Computed values

Crystal  Symmetry  System  Theory  Remark  Result
Si(110), with one H on each top Si atom, then modified (added HF: 2.4 per nm²)  -  recoil ejection of H from the surface, kick along the outward normal to the H atom, which has 1 H-Si bond to the surface and lies 0.70 Å below the highest atom, 1.25 nm² cell at 0 K, one trajectory after a recoil of 3.897 eV  r²SCAN molecular dynamics  -  pull-back force on H at 2.07 fs 2.90 eV/Å; pull-back force on H at 4.71 fs 2.52 eV/Å; pull-back force on H at 8.57 fs 0.92 eV/Å; pull-back force on H at 13.94 fs 0.40 eV/Å
substrate-free ZrO2 film 6 cation layers thick, cut parallel to the (001) plane of the monoclinic P21/c crystal  -  2×1 in-plane supercell, bare slab, 2 Lu replacing Zr plus 1 O vacancy in a 54 Å² cell, dopants in the topmost cation layer  one-shot HSE06 on r²SCAN+rVV10 orbitals and geometries  not checked against measurements; the k-mesh can miss a band edge; 4f levels left out  ionisation energy at the face closer to the dopants 7.64 eV; ionization potential on the side away from the dopants 8.52 eV; electron affinity Eea of the film face nearer the dopant atoms 2.48 eV; electron affinity of the far surface 3.36 eV; calculated band gap (counting any surface states) 5.16 eV
atomic oxygen on η2-CuAl(001) with Al/Cu termination, b < c < a axis convention  -  A = 1.23 nm²  rev-vdW-DF2  not checked against measurements; the surface itself rearranges; lies above a mixture of thinner and denser layers in rev-vdW-DF2  adlayer formation energy per adsorbate at 4.1/nm², with gas-phase O2 as the reference state -3.89 eV
a-SiO_x with x = 1.75 (simulation cell: Si40O70)  -  reaction Si-Si + H2 → Si-H + H-Si of one molecule with one Si-Si bond, for a typical Si–Si bond of 2.35 Å, with 3 O and 1 Si neighbors on the attacked atom and 3 O and 1 Si on the leaving atom, whose other bonds make angles of 105°, 112° and 116° with this bond  r²SCAN+rVV10  the glass is a bond-switching model; other bonds change too  ΔE_ZPE at the TS (vs. free gas + empty glass) 0.15 eV
monoclinic HfO2  P21/c  As incorporated on the O sublattice (As_O), mean over crystal directions, net defect charge +5, arsenic displaced on relaxation to a quasi-interstitial position by the empty threefold oxygen site, scattering by free electrons and holes omitted  r²SCAN + T-matrix and Boltzmann transport  this method missed its lab check on dopants that give free carriers; the defect's scattering is probably a little low; the host's anharmonic force constants fit less well than usual  kL (300 K, defect conc. 1e17 cm⁻³) 13.0 W/m-K; lattice thermal conductivity (LTC) with 1 × 10^18 defects/cm^3 at T = 300 K 12.9 W/m-K; lattice heat conductivity for 1 × 10¹⁹ defects per cubic centimeter at 300 K 12.1 W/m-K; kph (300 K, defect conc. 1e20 cm⁻³) 8.40 W/m-K; lattice thermal conductivity (LTC) with 1 × 10^21 defects/cm^3 at T = 300 K 3.79 W/m-K
anatase TiO2  I41/amd  vacancy of Ti, net spin 0 μB at charge -2 and 1 μB at charge -3, in a metastable form at charge -2  DD-r²SCAN  one charge is never the lowest (negative U); a lower electronic state was found; one vibration describes it poorly; the host also self-traps holes; such barriers missed their lab check, and real ones can be far lower  classical barrier for hole capture at charge state -3 (configuration-coordinate diagram) 0.59 eV
α-cristobalite SiO2(101) with a single-silanol density of 4.9 nm⁻²  -  loss peak (mostly the O-H stretch of weakly hydrogen-bonded OH bonded to Si; the higher in wavenumber of 2 such) in the infrared difference spectrum (after less before, reacting groups only, field normal to the surface, 20 cm-1 line width) of the step O-HfBr3* + NH3 → O-HfBr2(NH2)* + HBr (earlier: HfBr4 binds at O-H and loses Br as HBr), simulation cell of 1.6 nm²  r²SCAN+rVV10  such values missed their lab check in r2SCAN+rVV10; the product may have lower forms  ω_harm 3779 1/cm
the reaction Mo(acac)2* + O* → Mo(acac)* + CH3C(O)2CHC(CH3)O* on Mo(111)  -  acac: acetylacetonate  rev-vdW-DF2  this method puts whole depositions too far uphill  surface reaction energy ΔE, each adsorbate in its own cell 0.53 eV
diamond-cubic Ge  -  S–vacancy pair (V_Ge–S_Ge), at the measured lattice, charge +1, spin 1/2, about Cs symmetry, nucleus: Ge with 4 Ge at 2.44 to 2.48 Å, 5.85 Å from the atom with the most spin, mean of 2 alike  PBEsol on HSE06 geometries  probably depends on the cell's size; sensitive to the k-mesh; rough, as it's sensitive to the k-mesh; the isotropic part lacks core polarization  a_iso(⁷³Ge) -7.56 MHz; ⁷³Ge anisotropic hf coupling A_aniso (A∥ = A_iso + 2A_aniso) -1.95 MHz
amorphous In-Zn mixed oxide with a molar In-to-Zn ratio of 1:5  -  O atom (bonded to 2 In and 1 Zn; to 3 In and 1 Zn without the defect; 2.39 Å from the defect) at an O vacancy (charge +2; the missing O was bonded to 3 In and 1 Zn; nearest metals In at 2.3 Å, In at 2.4 Å, In at 2.7 Å, Zn at 2.8 Å and Zn at 3.2 Å)  HSE06 on r²SCAN geometries  such values missed their lab check; a learned potential made the glass  ¹⁷O C_Q 6.85 MHz
the transition state in the aqueous cleavage of the Hf-O bond of Hf(OH)3-OHf(OH)3 (a cluster model of HfO2) by OH⁻  -  4 further explicit waters, etchant at 1 mol/L, hydrolysis; at this point: Hf-O breaks  ωB97M-V/SMD//B3LYP-D4  -  WBI of the Hf–O bond to the leaving group 0.11
Zn4SeS3  P-43m  Ti incorporated on the Zn sublattice (Ti_Zn), ordered alloy  DD-RSH-CAM  this method missed its lab check  maximum stable charge state 2 e; q_min (lowest stable charge state) 0.00 e
Si occupying one C site near the interface between (0001)-oriented 4H-SiC and its Al2O3 overlayer  -  C-face 4H-SiC (000-1) with Al2O3, interface 2, site 0.5 Å inside the 4H-SiC bonded to 1 O atoms and 3 Si atoms  DFT-HSE06  one site in one model; involves a charge that breaks a bond of the interface's own; this method missed its lab check; includes rebonding  mass-weighted displacement ΔQ between charge states 0 and -2 12.7 amu^½ Å
bilayer of H-MoSTe (S-Mo-Te from the bottom) on H-MoSTe (Te-Mo-S from the bottom) sliding from AbA BcB to AbA CaC stacking  -  atomic planes listed from the bottom, A/B/C for anions and a/b/c for cations  rev-vdW-DF2  not checked against measurements; sensitive to the choice of valence shells  layer-layer binding energy 23.26 meV/Å²; interlayer sliding barrier 19.40 meV per unit cell; interlayer slip barrier per unit interface area 2.005 meV/Å²; ideal interlayer shear strength 525 MPa
reaction Cu(dmap)2* + H* → Cu(dmap)* + Hdmap* on Al/Cu-terminated θ-CuAl2(101)  -  Hdmap: 1-dimethylamino-2-propanol, dmap: 1-dimethylamino-2-propoxide  harmonic transition-state theory on rev-vdW-DF2  this method missed its lab check on barriers; a bond is so stretched that an adsorbate may be little more than its pieces; the barrier may be far too high, as the path may not begin at the reactant's lowest pose; only an estimate, as no saddle converged  log10 of the forward rate constant in site⁻¹ s⁻¹ at 200 °C and unit coverages 5.1; log10 of the forward rate constant in site⁻¹ s⁻¹ at 300 °C and unit coverages 6.5; log10 of the forward rate constant in site⁻¹ s⁻¹ at 400 °C and unit coverages 7.5
1L H-WTe2 on polar 1L Ga2S3 (α-In2Se3 type)  -  1×1 on 1×1 cells, the polar layer strained to fit  r²SCAN+rVV10  not checked against measurements  biaxial strain of the α-In2Se3-type Ga2S3 layer -1.45 %; absolute vacuum-level offset across a lone α-In2Se3-type Ga2S3 layer on this lattice 1.638 V; biaxial strain of the H-WTe2 layer 0.00 %
gaseous InH2(NiPr2)  -  name: (diisopropylamido)dihydridoindium  binary-encounter-Bethe (BEB) theory on G0W0 levels//ωB97X-D3(BJ)  not checked against measurements  total ionization cross section at an incident electron energy of 8 eV 0.0307 Å²; total ionization cross section at an incident electron energy of 10 eV 0.414 Å²; total ionization cross section at an incident electron energy of 12 eV 1.22 Å²; total ionization cross section at an incident electron energy of 15 eV 3.87 Å²; total ionization cross section at an incident electron energy of 20 eV 9.61 Å²; total ionization cross section at an incident electron energy of 30 eV 17.7 Å²
amorphous In-Zn mixed oxide with a molar In-to-Zn ratio of 5:1  -  In atom (bonded to 5 O; 3.39 Å from the defect) at an O vacancy holding one H (charge +1; as H on metal; the missing O was bonded to 3 In; nearest metals In at 2.0 Å, In at 2.3 Å, In at 2.3 Å, Zn at 3.0 Å and In at 3.4 Å)  HSE06 on r²SCAN geometries  such values missed their lab check, which had only other elements; a learned potential made the glass  C_Q (e²qQ/h) of ¹¹⁵In -137 MHz
amorphous-phase Hf2Si2O5N2  -  reaction Si-N + H2 → Si-H + H-N of one molecule with one Si-N bond, lowest value found among bonds of this type  rev-vdW-DF2 on r²SCAN+rVV10 geometries  barely checked against measurements; a learned potential made the glass; probably about 0.2 eV too low, to judge by coupled cluster on molecules; the search is unsure in glasses with a metal; the attacked bond doesn't fully break; a higher saddle may lie on the way  saddle-point energy (isolated molecule + pristine glass taken as zero) 1.40 eV
hydroxylated alpha-Al2O3 (0001) carrying 15.3 × 10¹⁴ bridging OH/cm²  -  band of the O-H stretch of OH bonded to two Al (the higher in wavenumber of 2 such; 2 modes per cell) at the reacting site before the step O-H* + RuCp2 → O-Ru(C5H5)* + CpH, simulation cell of 1.4 nm²  r²SCAN+rVV10  not checked against measurements  integrated IR absorption intensity per cell, polarised along the surface normal 25 km/mol
bixbyite In2O3  Ia-3  Hg on In's site, on the In site with 6 O neighbours at a mean 2.19 Å, net spin 1 μB at charge 0 and 0 μB at charge -1  DFT-r2SCAN  the host also self-traps holes; such energies were too low in their lab check  vertical luminescence energy for valence-band hole capture, initial defect charge -1 0.46 eV
homogeneous gas-phase protolytic reaction between Nb(CH3O)2Cl3 and CH3OH producing Nb(CH3O)3Cl2 and HCl  -  -  PW6B95-D3(BJ)//ωB97X-D3(BJ)  the same calculation in ωB97M-V missed its lab check on activation energies  activation enthalpy ΔH‡ at 298 K for the singlet pathway from isolated reactants 0.9 kJ mol⁻¹
aqueous-phase reaction Si(OH)3-Si(SiH3)(GeH3)2 + HF2⁻ (Si–Si cleavage, SiGe cluster model)  -  3 extra explicit H2O, [etchant] = 1 M, associative pathway  ωB97M-V/C-PCM//B3LYP-D4  this method missed its lab check  Gibbs energy change ΔG for forming the prereaction complex from the separated reactants at 25 °C 11.0 kJ mol⁻¹; Gibbs free energy of the first transition state (Si-F bond formation) relative to the separated reactants at 25 °C 53.2 kJ mol⁻¹; free energy of intermediate 1 (adduct) at 25 °C with respect to the separated reactants 27.6 kJ mol⁻¹; G_rel of the second TS (Si–Si bond rupture, 25 °C, zero at the isolated reactants) 35.5 kJ mol⁻¹; free energy of intermediate 2, with the bond cleaved and a new group on the centre, relative to the isolated reactants at 25 °C -0.3 kJ mol⁻¹; Gibbs free energy of TS3 (H transfer) relative to the separated reactants at 25 °C 17.2 kJ mol⁻¹
interstitial H near the interface of amorphous HfO2 on amorphous Al2O3  -  2.7 Å into the amorphous HfO2 from interface 1, bonded to 1 O at charge +1, bonded to 2 Hf at charge -1, Fermi level at the VBM of amorphous HfO2, against H2 molecules  HISS  one site in one model; the H stays a proton, with its electrons on the stack's own atoms; not checked against measurements  E_f (q = 0) 1.93 eV